ordered CdS0.5Te0.5 (R3m, no. 160)
functional: PET-OMAD-S (machine-learned potential)
lowest zone-center optical phonon frequency (negative if imaginary): 29.25 cm-1

Lu2ScAuO6 (P-1, no. 2)
functional: PBEsol
volume per atom: 12.3 Å³/atom